First-principles data

Formula & System & Method & Thermodynamic threshold (T = 0 K) [eV] \\
\hline
gas-phase ionizing electron–AcOH collision yielding H + CH2C(O)OH⁺ + 2e with the ion in a rearranged structure & parent molecule: acetic acid & PBE0-D3(BJ)//ωB97X-D3(BJ) & 12.40 \\